TPSS predicts that Ag3In3Sb2 in Pmm2 (remark: doubtful: it includes the strain energy of another functional's geometry) has a ΔHf of 0.10 eV/atom.

PBE predicts that MgSnZn2O4 in P3m1, #156 has a ΔHf of -1.58 eV/atom.

r2SCAN gives rutile hafnium dioxide in P4_2/mnm, #136 (remark: doubtful: it includes the strain energy of another functional's geometry) a ΔHf of -3.89 eV/atom. Experimentally, HfO2 (phase not stated) has a formation enthalpy of -273.6 kcal/mol (298.15 K, combustion calorimetry).

MACE-MPA-0 (machine-learned potential) predicts that CoFe2Ni in Pmm2, #25 has a ΔHf of 0.03 eV/atom.

r2SCAN+D3(BJ) gives Rh2O3(II)-type indium sesquioxide (remark: doubtful: it includes the strain energy of another functional's geometry) a ΔHf of -1.87 eV/atom. When In2O3 (cubic, Ia-3) is measured, the formation enthalpy is -925.79 kJ/mol (298.15 K).

LDA gives defect chalcopyrite zinc indium selenide (remark: doubtful: it includes the strain energy of another functional's geometry) a ΔHf of -0.54 eV/atom.

PBE gives LaRu3Pb2 in P6/mmm (remark: doubtful: it includes the strain energy of another functional's geometry) a ΔHf of 0.23 eV/atom.

LDA predicts that γ-Fe2SiO4 in Fd-3m (remark: doubtful: it includes the strain energy of another functional's geometry) has a ΔHf of -1.97 eV/atom. Experiment gives it a formation enthalpy of -350 kcal/mol (spinel, 298 K).

vdW-DF-cx gives GeGa3SbS7 in P3m1 (remark: doubtful: it includes the strain energy of another functional's geometry) a ΔHf of -0.61 eV/atom.

PBE gives B1 lithium chloride a ΔHf of -1.85 eV/atom. In the lab, it shows a formation enthalpy of -405 kJ/mol (298 K).

PBE+D3(BJ) gives TaSTe in P-6m2, #187 a ΔHf of -0.71 eV/atom.

rev-vdW-DF2 gives ScGe2SbTe5 in P3m1, #156 a ΔHf of -0.42 eV/atom.

PBE gives TaN in P63mc a ΔHf of -0.77 eV/atom. As measured, TaN (phase not stated) has a formation enthalpy of -58.2 kcal/mol (298 K).

optB88-vdW gives YSc2In3N6 in I4mm, #107 (remark: doubtful: it includes the strain energy of another functional's geometry) a ΔHf of -0.93 eV/atom.

LAK gives Cd3S2Se in I-4m2, #119 a ΔHf of -0.91 eV/atom.

r2SCAN gives HfTiN2 in C2/m, #12 (C2/m order) a ΔHf of -1.97 eV/atom.

TPSS gives Pt2InAs in Pmn2_1, #31 (remark: doubtful: it includes the strain energy of another functional's geometry) a ΔHf of -0.33 eV/atom.

PBEsol gives InAl3As4 in Amm2, #38 a ΔHf of -0.36 eV/atom.

PBEsol gives ZrPtNi2Si4 in Pm, #6 a ΔHf of -0.60 eV/atom.

PET-MAD-S 1.6 (machine-learned potential) gives CsTlAs2F12 in P-1, #2 a ΔHf of -2.52 eV/atom.

PBE gives BaSnS3 in P6_3/mmc, #194 a ΔHf of -1.04 eV/atom.

PBE predicts that a 2D sheet of HfMoSe4 has a ΔHf of -0.82 eV/atom.

PBEsol gives Au8Sb3As in P4mm, #99 a ΔHf of 0.05 eV/atom.

PBEsol predicts that PbTi2SnO6 in P4/mmm, #123 has a ΔHf of -2.36 eV/atom.